| Crystal | Space group | System | Theory | Remark | Isotropic ¹⁷⁷Hf hyperfine coupling a [MHz] | Axial ¹⁷⁷Hf hyperfine coupling b (A∥ = a + 2b) [MHz] |
|---|---|---|---|---|---|---|
| o-hafnium(IV) oxide | Pca2_1 | native oxygen interstitial, charge -1, spin 1/2, about C1 symmetry, nucleus: Hf with 8 O at 2.05 to 2.32 Å, 4.31 Å from the atom with the most spin | r²SCAN on HSE06 geometries | this charge is never the stable one; the electron may be partly the host's own; the isotropic part lacks core polarization | 8.98 | 3.90 |